{"compound": "VW2", "space_group": "I4/mmm", "system": "(001) surface, 4.6 Å film", "method": "TM", "DOS within ~0.2 eV of EF [states/eV per atom]": 1.245}
{"compound": "VNbO4", "space_group": "C2/c", "system": "Ni incorporated on the vanadium sublattice (Ni_V), 1 out of 4", "method": "PBE0", "calculated ε(lowest unoccupied) − ε(highest occupied) [eV]": 1.720, "net spin magnetization integrated over the cell [μ_B]": 7, "largest atomic spin magnetic moment [μ_B]": 1.726}